{"formula": "Sm3OSF5", "sg": "No. 6", "xc": "r2SCAN", "electron density of states mass [m_e]": 0.76, "effective density of conduction states at 300 K [per cm³]": 1.7e+19, "distance to the next conduction band [eV]": 0.81, "hole mass [m_e]": 3.4, "hole density of states mass [m_e]": 5.5, "effective density of valence states at 300 K [per cm³]": 3.3e+20}
{"formula": "Sc6SiTe2", "sg": "No. 62", "xc": "r2SCAN", "electrons per atom (filled shells, Sc 3d)": 1.9, "band centre from the Fermi level (filled shells, Sc 3d) [eV]": -1.43, "electrons per atom (filled shells, Si 3p)": 3.5, "band centre from the Fermi level (filled shells, Si 3p) [eV]": -2.45, "electrons per atom (filled shells, Te 5s)": 1.7, "band centre from the Fermi level (filled shells, Te 5s) [eV]": -12.56}
{"formula": "Co2NiCuN", "sg": "No. 123", "xc": "r2SCAN", "magnetisation [T]": 0.84, "spin polarisation at Fermi level [%]": -63}
{"formula": "Hf3PdPt12", "sg": "No. 123", "xc": "r2SCAN", "electrons per atom (filled shells, Hf 5d)": 2.9, "band centre from the Fermi level (filled shells, Hf 5d) [eV]": -3.98, "electrons per atom (filled shells, Pd 4d)": 9.3, "band centre from the Fermi level (filled shells, Pd 4d) [eV]": -2.39, "electrons per atom (filled shells, Pt 5d)": 8.9, "band centre from the Fermi level (filled shells, Pt 5d) [eV]": -3.60}